formula	symmetry	theory	result
MgAg6P4	P-6m2	MACE-MPA-0 (machine-learned potential)	elastic constant C44 8.17 GPa; Poisson's ratio (Hill average) 0.464; longitudinal speed of sound in a polycrystal 3.566 km/s; transverse speed of sound in a polycrystal 0.921 km/s; elastic Debye temperature 120.0 K
IrCoNiSi6	I4mm	MACE-MPA-0 (machine-learned potential)	elastic constant C44 67.63 GPa; Poisson's ratio (Hill average) 0.373; longitudinal speed of sound in a polycrystal 6.171 km/s; transverse speed of sound in a polycrystal 2.775 km/s; elastic Debye temperature 386.9 K
ordered InAs0.5Sb0.5	#115	PET-OMat-S (machine-learned potential)	elastic constant C44 28.21 GPa; Poisson's ratio (Hill average) 0.288; Vickers hardness (empirical estimate) 3.183 GPa; longitudinal speed of sound in a polycrystal 3.631 km/s; transverse speed of sound in a polycrystal 1.983 km/s; elastic Debye temperature 205.2 K
AlTaC2 (aluminum tantalum carbide)	#156	PET-OMat-S (machine-learned potential)	elastic constant C44 74.17 GPa